DFT results

C15H13FO2 (No. 2) by r2SCAN+rVV10 => average partial charge on carbon by Bader partitioning 0.11 e, average partial charge on hydrogen by Bader partitioning 0.11 e, average partial charge on oxygen by Bader partitioning -1.19 e, average partial charge on fluorine by Bader partitioning -0.68 e
Ba2CaSn2Sb4 (No. 12) by r2SCAN+rVV10 => average partial charge on barium by Bader partitioning 1.30 e, average partial charge on calcium by Bader partitioning 1.40 e, average partial charge on tin by Bader partitioning 0.10 e, average partial charge on antimony by Bader partitioning -1.05 e
HgMn4Cl8 (No. 12) by r2SCAN+U => average partial charge on mercury by Bader partitioning 0.03 e, average partial charge on manganese by Bader partitioning 1.46 e, average partial charge on chlorine by Bader partitioning -0.74 e
Ti4Fe (No. 139) by r2SCAN => average partial charge on titanium by Bader partitioning 0.39 e, average partial charge on iron by Bader partitioning -1.57 e
NiPt2Au (R-3m) by r2SCAN => average partial charge on nickel by Bader partitioning 0.51 e, average partial charge on platinum by Bader partitioning -0.25 e, average partial charge on gold by Bader partitioning -0.01 e
Ca2Rh2Sn (C2/c) by r2SCAN => average partial charge on calcium by Bader partitioning 1.35 e, average partial charge on rhodium by Bader partitioning -1.26 e, average partial charge on tin by Bader partitioning -0.18 e
Ag4ZnAl (No. 65) by r2SCAN => average partial charge on silver by Bader partitioning -0.40 e, average partial charge on zinc by Bader partitioning 0.34 e, average partial charge on aluminum by Bader partitioning 1.27 e
KSrYCl6 (No. 163) by r2SCAN+rVV10 => average partial charge on potassium by Bader partitioning 0.88 e, average partial charge on strontium by Bader partitioning 1.63 e, average partial charge on yttrium by Bader partitioning 2.19 e, average partial charge on chlorine by Bader partitioning -0.78 e
CaCo2Zn (No. 160) by r2SCAN => average partial charge on calcium by Bader partitioning 1.39 e, average partial charge on cobalt by Bader partitioning -0.53 e, average partial charge on zinc by Bader partitioning -0.33 e
SrIn(BF4)F2 (No. 1) by r2SCAN+rVV10 => average partial charge on strontium by Bader partitioning 1.73 e, average partial charge on indium by Bader partitioning 0.89 e, average partial charge on boron by Bader partitioning 2.52 e, average partial charge on fluorine by Bader partitioning -0.86 e
La2Co2Cu (No. 71) by r2SCAN => average partial charge on lanthanum by Bader partitioning 1.13 e, average partial charge on cobalt by Bader partitioning -0.77 e, average partial charge on copper by Bader partitioning -0.72 e
Ir4Zn (No. 87) by r2SCAN => average partial charge on iridium by Bader partitioning -0.17 e, average partial charge on zinc by Bader partitioning 0.67 e
(NH4)2Nd2(CO3)(C2O4)3·2H2O (P-1) by r2SCAN+rVV10 => average partial charge on nitrogen by Bader partitioning -1.18 e, average partial charge on hydrogen by Bader partitioning 0.55 e, average partial charge on neodymium by Bader partitioning 2.33 e, average partial charge on carbon by Bader partitioning 1.83 e, average partial charge on oxygen by Bader partitioning -1.28 e
LiCaPuO5 (No. 15) by r2SCAN+U => average partial charge on lithium by Bader partitioning 0.90 e, average partial charge on calcium by Bader partitioning 1.65 e, average partial charge on plutonium by Bader partitioning 2.77 e, average partial charge on oxygen by Bader partitioning -1.06 e
La2Ag5Zn5 (No. 47) by r2SCAN => average partial charge on lanthanum by Bader partitioning 1.49 e, average partial charge on silver by Bader partitioning -0.51 e, average partial charge on zinc by Bader partitioning -0.09 e
Cs3Cd2Br3Cl4 (No. 71) by r2SCAN+rVV10 => average partial charge on cesium by Bader partitioning 0.87 e, average partial charge on cadmium by Bader partitioning 1.17 e, average partial charge on bromine by Bader partitioning -0.66 e, average partial charge on chlorine by Bader partitioning -0.74 e
PdC8O2N2H10I2 (No. 2) by r2SCAN+rVV10 => average partial charge on nitrogen by Bader partitioning -1.35 e, average partial charge on hydrogen by Bader partitioning 0.11 e, average partial charge on palladium by Bader partitioning 0.34 e, average partial charge on carbon by Bader partitioning 0.54 e, average partial charge on oxygen by Bader partitioning -1.15 e, average partial charge on iodine by Bader partitioning -0.38 e
V3Cr2Ga3 (No. 44) by r2SCAN => average partial charge on vanadium by Bader partitioning 0.65 e, average partial charge on chromium by Bader partitioning 0.08 e, average partial charge on gallium by Bader partitioning -0.70 e
VCrPd (No. 129) by r2SCAN => average partial charge on vanadium by Bader partitioning 0.80 e, average partial charge on chromium by Bader partitioning -0.12 e, average partial charge on palladium by Bader partitioning -0.68 e
CsRuV2O8 (No. 12) by r2SCAN => average partial charge on cesium by Bader partitioning 0.92 e, average partial charge on ruthenium by Bader partitioning 2.28 e, average partial charge on vanadium by Bader partitioning 2.26 e, average partial charge on oxygen by Bader partitioning -0.96 e
Fe3Pd6Pt (No. 11) by r2SCAN => average partial charge on iron by Bader partitioning 0.79 e, average partial charge on palladium by Bader partitioning -0.33 e, average partial charge on platinum by Bader partitioning -0.39 e
B2 VTc by r2SCAN => average partial charge on vanadium by Bader partitioning 0.98 e, average partial charge on technetium by Bader partitioning -0.98 e
MnSb2O6Te (No. 15) by r2SCAN+U => average partial charge on manganese by Bader partitioning 1.55 e, average partial charge on antimony by Bader partitioning 1.94 e, average partial charge on oxygen by Bader partitioning -1.29 e, average partial charge on tellurium by Bader partitioning 2.33 e
RbCoScS3 (P21/m) by r2SCAN => average partial charge on rubidium by Bader partitioning 0.83 e, average partial charge on cobalt by Bader partitioning 0.82 e, average partial charge on scandium by Bader partitioning 1.87 e, average partial charge on sulfur by Bader partitioning -1.18 e